Calculations on an ultrathin sheet of ZrSSe with PET-MAD-S 1.6 (machine-learned potential) yield a formation enthalpy of -1.68 eV/atom.
Calculations on HfSi5N8 [#166] (same cell size and shape as GeSi5N8) with r2SCAN yield a ⟨d_NN⟩ of 1.795 Å and an average distance from the Hf site to its 6 nearest neighbors of 2.034 Å.